| formula | symmetry | system | method | result |
|---|---|---|---|---|
| BiSbTe3 | P2/m | Al on Sb's site, an ordered alloy | r2SCAN+rVV10 | nearest-neighbour Al–Te distance, charge state 0 2.81 Å; off-centre displacement of the Al atom at charge 0 0.17 Å |
| zinc-blende CdTe | F4̄3m | substitutional aluminum impurity at the cadmium site (Al(Cd)) | r2SCAN+rVV10 | nearest-neighbour Al–Te distance, charge state +1 2.65 Å; off-centre displacement of the Al atom at charge +1 0.02 Å |